First-principles data

- SeSr₃Te₂ (#71): HSE computed band gap 2.5 eV
- Sr3Ir4Sn4 (I-42m), neutral Sn-on-Sr antisite, 33-atom cell, from the pure elements: HSE (remark: doubtful: it includes the strain energy of another functional's geometry) formation energy E_f 2.5 eV
- Bi₂CaLi₂Na₂ (#166): r²SCAN atomic volume 27 Å³ per atom
- Ti3Si (Pm-3n): PBEsol+DMFT largest lasting magnetic moment of any d shell in the paramagnetic regime 0.256 μ_B, largest instantaneous d-shell magnetic moment 1.665 μ_B, mass enhancement m*/m 1.248